compound, space group, case, theory, result
zinc-blende gallium(III) arsenide, F-43m, "boron incorporated on the gallium sublattice, 1 in 16", r2SCAN meta-GGA, a-axis lattice constant 5.614 Å; mean dopant–neighbour distance over the 4 closest atoms 2.158 Å; per-atom volume change ΔV/V0 -2.917 %
ε-molybdic oxide, -, "phosphorus incorporated on the oxygen sublattice (site 2 of 3), 1 in 24", r2SCAN+rVV10, a-axis lattice constant 3.737 Å; unit cell dimension b 3.691 Å; lattice constant c 7.889 Å; mean dopant–neighbour distance over the 2 closest atoms 1.624 Å; per-atom volume change ΔV/V0 7.732 %
Zr2TiPdSi4, Pm, "Ge substituting for Si (next to 2 Pd, 5 Si, 2 Ti and 3 Zr), 25% Ge", r2SCAN meta-GGA, a-axis lattice constant 5.332 Å; unit cell dimension b 3.753 Å; lattice constant c 6.644 Å; mean dopant–neighbour distance over the 12 closest atoms 2.864 Å; per-atom volume change ΔV/V0 1.924 %
YScIn2N4, R-3m, "C substituting for N (next to 3 In and 3 Sc), 1 in 16", DFT (PBE), a-axis lattice constant 3.379 Å; lattice constant c 31.93 Å; mean dopant–neighbour distance over the 6 closest atoms 2.345 Å; per-atom volume change ΔV/V0 0.695 %